{"formula": "RbNa2P", "sg": "No. 59", "xc": "PET-MAD-S 1.6 (machine-learned potential)", "energy of formation [eV per atom]": -0.40}
{"formula": "monoclinic Ag2CO3", "case": "As replacing C (As_{C}), 16.7% As substitution", "xc": "r2SCAN+SOC", "calculated widest gap near the Fermi level [eV]": 0.307, "calculated gap between filled and empty levels [eV]": 0.000, "measured": "undoped Ag2CO3 (monoclinic, P21/m): band gap 2.5 eV"}
{"formula": "2H-NbS2", "sg": "No. 194", "case": "Mn replacing Nb (Mn_{Nb}), 1 out of 8", "xc": "HSE06", "remark": "doubtful: the cells may be in different spin or electronic states, so their differences needn't come from the stated change", "density of states within about 0.4 eV of the Fermi level [states/eV per atom]": 0.227, "spin polarisation near the Fermi level [%]": -61.72, "net spin moment of the cell [μB]": 3.735}
{"formula": "Ti2Pt2S3Se5", "sg": "No. 6", "case": "neutral Pt monovacancy (V_{Pt}) (site 2 of 2), supercell of 24 atoms", "xc": "r2SCAN+D3(BJ)", "density of states within about 0.4 eV of the Fermi level [states/eV per atom]": 0.311}
{"formula": "Na2AgPO4", "sg": "No. 121", "xc": "SevenNet-0 (machine-learned potential)", "shear modulus (Hill average) [GPa]": 18.17, "Young's modulus (Hill average) [GPa]": 49.11, "elastic constant C11 [GPa]": 85.74, "elastic constant C12 [GPa]": 48.86, "elastic constant C13 [GPa]": 40.94, "elastic constant C33 [GPa]": 68.24}
{"formula": "Ta3Al", "sg": "Cmcm", "case": "(001) surface, 4.7 Å film", "xc": "optB88-vdW", "density of states within about 0.2 eV of the Fermi level [states/eV per atom]": 1.240}
{"formula": "AgAlSe2(11-20)", "sg": "No. 156", "case": "t_film = 3.7 Å", "xc": "PBEsol", "surface energy [J/m²]": 0.08}
{"formula": "Ti2Ag3AuGa2", "sg": "No. 99", "xc": "HSE06", "energy of formation [eV per atom]": -0.08}